Calculated properties

MgCoCr4O8 in I-4m2, at 300 K by r²SCAN+U → intragranular κ_lat along the a axis (grain size 100 nm) 17 W m-1 K-1, intragrain lattice thermal conductivity along b for a grain size of 100 nm 17 W m-1 K-1, lattice thermal conductivity along the c axis within a single 100 nm grain 15 W m-1 K-1
SrGa2Te4 in Cccm, at 600 K by r²SCAN+rVV10 → intragranular κ_lat along the a axis (grain size 100 nm) 1.1 W m-1 K-1, intragrain lattice thermal conductivity along b for a grain size of 100 nm 0.62 W m-1 K-1, lattice thermal conductivity along the c axis within a single 100 nm grain 0.60 W m-1 K-1
MgSnN2 in I-42d, at 300 K by r2SCAN → intragranular κ_lat along the a axis (grain size 100 nm) 15 W m-1 K-1, intragrain lattice thermal conductivity along b for a grain size of 100 nm 15 W m-1 K-1, lattice thermal conductivity along the c axis within a single 100 nm grain 18 W m-1 K-1
CdSnAsP in R3m, at 600 K by r²SCAN+rVV10 (remark: metallic, and in good metals electrons carry most of the heat; the lattice part leaves out scattering by electrons, so may be too high) → intragranular κ_lat along the a axis (grain size 100 nm) 2.8 W m-1 K-1, intragrain lattice thermal conductivity along b for a grain size of 100 nm 2.8 W m-1 K-1, lattice thermal conductivity along the c axis within a single 100 nm grain 1.6 W m-1 K-1
BaGe(AsO4)2 in C2/m, at 600 K by r2SCAN → intragranular κ_lat along the a axis (grain size 100 nm) 1.2 W m-1 K-1, intragrain lattice thermal conductivity along b for a grain size of 100 nm 1.9 W m-1 K-1, lattice thermal conductivity along the c axis within a single 100 nm grain 0.99 W m-1 K-1
MgMnGa4Se8 in P-4, at 300 K by r²SCAN+rVV10 → intragranular κ_lat along the a axis (grain size 100 nm) 2.8 W m-1 K-1, intragrain lattice thermal conductivity along b for a grain size of 100 nm 2.8 W m-1 K-1, lattice thermal conductivity along the c axis within a single 100 nm grain 3.8 W m-1 K-1
CuMg2V2O8 in P2_1/c, at 300 K by r2SCAN → intragranular κ_lat along the a axis (grain size 100 nm) 4.7 W m-1 K-1, intragrain lattice thermal conductivity along b for a grain size of 100 nm 4.8 W m-1 K-1, lattice thermal conductivity along the c axis within a single 100 nm grain 4.2 W m-1 K-1
Cu3TaTeSe2S in Cm, at 300 K by r2SCAN → intragranular κ_lat along the a axis (grain size 100 nm) 2.3 W m-1 K-1, intragrain lattice thermal conductivity along b for a grain size of 100 nm 2.4 W m-1 K-1, lattice thermal conductivity along the c axis within a single 100 nm grain 2.4 W m-1 K-1
Mg2MnWO6 in R3, at 300 K by r²SCAN+U → intragranular κ_lat along the a axis (grain size 100 nm) 3.8 W m-1 K-1, intragrain lattice thermal conductivity along b for a grain size of 100 nm 3.8 W m-1 K-1, lattice thermal conductivity along the c axis within a single 100 nm grain 3.5 W m-1 K-1
β-FeB in Pnma, at 600 K by r2SCAN (remark: metallic, and in good metals electrons carry most of the heat; the lattice part leaves out scattering by electrons, so may be too high) → intragranular κ_lat along the a axis (grain size 100 nm) 9.5 W m-1 K-1, intragrain lattice thermal conductivity along b for a grain size of 100 nm 14 W m-1 K-1, lattice thermal conductivity along the c axis within a single 100 nm grain 11 W m-1 K-1
YTiSi2O7 in C2, at 300 K by r²SCAN+U → intragranular κ_lat along the a axis (grain size 100 nm) 5.7 W m-1 K-1, intragrain lattice thermal conductivity along b for a grain size of 100 nm 3.7 W m-1 K-1, lattice thermal conductivity along the c axis within a single 100 nm grain 4.8 W m-1 K-1
CdZnO2 in Pmn2_1, at 300 K by r2SCAN → intragranular κ_lat along the a axis (grain size 100 nm) 8.8 W m-1 K-1, intragrain lattice thermal conductivity along b for a grain size of 100 nm 5.7 W m-1 K-1, lattice thermal conductivity along the c axis within a single 100 nm grain 5.5 W m-1 K-1